First-principles data

Compound & measured & Functional & Remark & Result \\
\hline
P-3m1 TiSe2(0001) on F-43m ZnTe(100), fit 2 & - & r2SCAN+rVV10 with HSE06 band edges & this method failed a lab check: a barrier's change between two metals on one substrate & Schottky barrier Φ$_n$ 2.13 eV; Schottky barrier Φ$_p$ -0.100 eV \\
Hf/Ge(110) contact & Hf on Ge: Schottky barrier for electrons = 0.64 eV (300 K, n-type, highest reported value) & r2SCAN with HSE06 band edges & - & Schottky barrier Φ$_n$ 0.470 eV; Schottky barrier Φ$_p$ 0.183 eV \\
NdTe(100) [Fm$\bar{3}$m]/CaO(100) [Fm$\bar{3}$m] interface & - & r2SCAN+rVV10 with HSE06 band edges & this method failed a lab check: a barrier's change between two metals on one substrate; 4f levels left out & Schottky barrier Φ$_n$ 1.33 eV; Schottky barrier Φ$_p$ 3.98 eV \\
TbZn(110) [Pm$\bar{3}$m]/MgO(100) [Fm$\bar{3}$m] interface & - & r2SCAN+rVV10 with HSE06 band edges & this method failed a lab check: a barrier's change between two metals on one substrate; 4f levels left out & Schottky barrier Φ$_n$ 2.12 eV; Schottky barrier Φ$_p$ 4.57 eV \\
I41/amd MoB(001) on Fm-3m HgF2(100) & - & r2SCAN+rVV10 with HSE06 band edges & this method failed a lab check: a barrier's change between two metals on one substrate & Schottky barrier Φ$_n$ -0.0468 eV; Schottky barrier Φ$_p$ 2.53 eV \\
Fm-3m Co(100) on Fm-3m HgF2(100) & - & r2SCAN+rVV10 with HSE06 band edges & this method failed a lab check: a barrier's change between two metals on one substrate & Schottky barrier Φ$_n$ 0.274 eV; Schottky barrier Φ$_p$ 2.21 eV \\
TiW(100) [Fd$\bar{3}$m] [bcc (100)]/Ba$_3$SiO$_5$(001) [I4/mcm] interface & - & r2SCAN+rVV10 with HSE06 band edges & this method failed a lab check: a barrier's change between two metals on one substrate & Schottky barrier Φ$_n$ 2.02 eV; Schottky barrier Φ$_p$ 2.92 eV \\
Mo$_2$N(001) [I4$_1$/amd]/MgO(100) [Fm$\bar{3}$m] interface, fit 2 & - & r2SCAN+rVV10 with HSE06 band edges & this method failed a lab check: a barrier's change between two metals on one substrate & Schottky barrier Φ$_n$ 2.84 eV; Schottky barrier Φ$_p$ 3.85 eV \\
SiTe$_2$(0001) [P$\bar{3}$m1]/BN(0001) [P6$_3$/mmc] interface, fit 2 & - & r2SCAN+rVV10 with HSE06 band edges & this method failed a lab check: a barrier's change between two metals on one substrate & Schottky barrier Φ$_n$ 3.63 eV; Schottky barrier Φ$_p$ 1.89 eV \\
CoAl(110) [Pm$\bar{3}$m]/CaO(100) [Fm$\bar{3}$m] interface & - & r2SCAN+rVV10 with HSE06 band edges & this method failed a lab check: a barrier's change between two metals on one substrate & Schottky barrier Φ$_n$ 2.48 eV; Schottky barrier Φ$_p$ 2.83 eV \\
ZrSi(001) [Cmcm]/AlN(11$\bar{2}$0) [P6$_3$mc] interface, fit 2 & - & r2SCAN+rVV10 with HSE06 band edges & this method failed a lab check: a barrier's change between two metals on one substrate & Schottky barrier Φ$_n$ 2.41 eV; Schottky barrier Φ$_p$ 3.24 eV \\
Ag$_2$F(01$\bar{1}$1) [P$\bar{3}$m1]/C(110) [Fd$\bar{3}$m] interface & - & r2SCAN+rVV10 with HSE06 band edges & this method failed a lab check: a barrier's change between two metals on one substrate & Schottky barrier Φ$_n$ 3.62 eV; Schottky barrier Φ$_p$ 1.69 eV \\
Ag(100) [Fm$\bar{3}$m]/LaLuO$_3$(001) [Pnma] interface, fit 4 & - & r2SCAN+rVV10 with HSE06 band edges & this method failed a lab check: a barrier's change between two metals on one substrate & Schottky barrier Φ$_n$ 3.61 eV; Schottky barrier Φ$_p$ 2.95 eV \\
P63/m Ti3Se4(10-10) on Fm-3m SrF2(111) & - & r2SCAN+rVV10 with HSE06 band edges & this method failed a lab check: a barrier's change between two metals on one substrate & Schottky barrier Φ$_n$ 2.10 eV; Schottky barrier Φ$_p$ 6.97 eV \\
TaN(11$\bar{2}$0) [P$\bar{6}$2m]/MgO(100) [Fm$\bar{3}$m] interface & - & r2SCAN+rVV10 with HSE06 band edges & this method failed a lab check: a barrier's change between two metals on one substrate & Schottky barrier Φ$_n$ 4.56 eV; Schottky barrier Φ$_p$ 2.13 eV \\
YB$_6$(110) [Pm$\bar{3}$m]/BAs(110) [F$\bar{4}$3m] interface & - & r2SCAN+rVV10 with HSE06 band edges & this method failed a lab check: a barrier's change between two metals on one substrate & Schottky barrier Φ$_n$ 1.23 eV; Schottky barrier Φ$_p$ 0.520 eV \\
Ca on SiGe(110) & - & r2SCAN with HSE06 band edges & - & Schottky barrier Φ$_n$ 0.618 eV; Schottky barrier Φ$_p$ 0.417 eV \\
LaRu$_2$(100) [Fd$\bar{3}$m]/GaN(11$\bar{2}$0) [P6$_3$mc] interface & - & r2SCAN+rVV10 with HSE06 band edges & this method failed a lab check: a barrier's change between two metals on one substrate & Schottky barrier Φ$_n$ 1.22 eV; Schottky barrier Φ$_p$ 1.98 eV \\
NdMg$_2$(110) [Fd$\bar{3}$m]/BAs(110) [F$\bar{4}$3m] interface & - & r2SCAN+rVV10 with HSE06 band edges & this method failed a lab check: a barrier's change between two metals on one substrate; 4f levels left out & Schottky barrier Φ$_n$ 1.32 eV; Schottky barrier Φ$_p$ 0.431 eV \\
Tl/AlGaSb$_2$(001) contact & - & r2SCAN with HSE06 band edges & this method failed a lab check: a barrier's change between two contacts on one III–V crystal; this method failed a lab check: a barrier's change between two nitrides or other such compounds on Si or Ge & Schottky barrier Φ$_n$ 0.653 eV; Schottky barrier Φ$_p$ 0.195 eV \\
Nb$_2$AlC(0001) [P6$_3$/mmc]/BaTiO$_3$(010) [Amm2] interface & - & r2SCAN+rVV10 with HSE06 band edges & this method failed a lab check: a barrier's change between two metals on one substrate & Schottky barrier Φ$_n$ 0.150 eV; Schottky barrier Φ$_p$ 3.36 eV \\
Ir(111) [Fm$\bar{3}$m]/SrMg$_2$N$_2$(0001) [P$\bar{3}$m1] interface & - & r2SCAN+rVV10 with HSE06 band edges & this method failed a lab check: a barrier's change between two metals on one substrate & Schottky barrier Φ$_n$ 2.11 eV; Schottky barrier Φ$_p$ 0.838 eV \\
a-Si$_{0.9}$Sr$_{0.1}$O$_{1.9}$ gate dielectric on GaN & - & r2SCAN with hybrid band edges & a learned potential made the glass; this method failed a lab check: barrier for electrons & conduction band discontinuity ΔE$_c$ (positive if higher in Si$_{0.9}$Sr$_{0.1}$O$_{1.9}$) 4.00 eV \\
Au(110) [Fm$\bar{3}$m]/PbF$_2$(110) [Fm$\bar{3}$m] interface, fit 4 & - & r2SCAN+rVV10 with HSE06 band edges & this method failed a lab check: a barrier's change between two metals on one substrate & Schottky barrier Φ$_n$ 2.52 eV; Schottky barrier Φ$_p$ 2.90 eV \\